Simulation summary

With r2SCAN, we obtain for cubic CrW2V (Fm-3m) a V 3d orbital occupancy per atom of 4.0, a vanadium 3d band centre (filled states only, Fermi level at zero) of -1.84 eV, a W 5d orbital occupancy per atom of 5.0, a tungsten 5d band centre (filled states only, Fermi level at zero) of -2.60 eV, a Cr 3d orbital occupancy per atom of 5.2 and a chromium 3d band centre (filled states only, Fermi level at zero) of -2.06 eV.